Crystal & Symmetry & Method & Result \\
\hline
CaGeS$_{2}$ & Fd$\bar{3}$m, #227 & DFT-HSE06 & calculated E$_{gap}$ 2.76 eV \\
RuCu3Al8 & C222 & DFT-r2SCAN & calculated E$_{gap}$ 0.00 eV \\
Zr (zirconium) & Fm$\bar{3}$m, #225 & DFT-HSE06 & electronic DOS in a window of about ±0.4 eV centered on the Fermi energy 1.184 states/eV per atom \\
BaMg$_{2}$La & Fm$\bar{3}$m, #225 & DFT-r2SCAN & single-crystal elastic constant C44 26.02 GPa; ν (Hill average) 0.253; longitudinal sound speed in the polycrystalline material 3.402 km s⁻¹; polycrystalline transverse sound velocity 1.957 km s⁻¹; θ$_{D}$ from the mean sound velocity 195.8 K \\